Calculated properties

CrCuS4Ti (Pnma) by r2SCAN shifted to the HSE06 gap => refractive index at long wavelengths 3.77, electronic permittivity 14.2, refractive index at 589 nm 3.59, birefringence at long wavelengths 0.253, birefringence at 589 nm 0.234, onset of direct absorption at 1 per μm 1.17 eV
AgF6Pt (C2/c) by DFT (r2SCAN) => electrons per atom (filled shells, Ag 4d) 9.4, band centre from the valence band top (filled shells, Ag 4d) -2.34 eV, electrons per atom (filled shells, Pt 5d) 7.3, band centre from the valence band top (filled shells, Pt 5d) -3.69 eV, electrons per atom (filled shells, F 2p) 5.5, band centre from the valence band top (filled shells, F 2p) -3.84 eV
Pt2TiZn (I4/mmm) by DFT (r2SCAN) => resistivity times mean free path along worst axis 58.3 ×10⁻¹⁶ Ω m²
GaLaNiRh (R3m) by DFT (r2SCAN) => plasma frequency 3.86 eV, rms Fermi velocity 4.55 ×10⁵ m/s, resistivity times mean free path 16.3 ×10⁻¹⁶ Ω m², lowest plasma frequency 2.93 eV, highest plasma frequency 4.25 eV, resistivity times mean free path along best axis 14.1 ×10⁻¹⁶ Ω m²
RbBr2F11 (I4/mcm) by hybrid DFT (HSE06) => calculated least direct gap 4.46 eV, calculated band gap with spin-orbit coupling 4.42 eV
AuNiS2 (P63/mmc) by DFT (r2SCAN) => reflectance (450 nm) 38 %, reflectance (550 nm) 43 %, reflectance (633 nm) 34 %, reflectance (650 nm) 34 %
Li2Ni3O6 (P-1) by hybrid DFT (HSE06) => calculated least direct gap 2.08 eV
AgCoO4Rb2 (Amm2) by r2SCAN+U => electron density of states mass 2.0 m_e, effective density of conduction states at 300 K 7.2e+19 per cm³, distance to the next conduction band of its spin 0.64 eV, hole mass 49 m_e, hole density of states mass 26 m_e, effective density of valence states at 300 K 3.4e+21 per cm³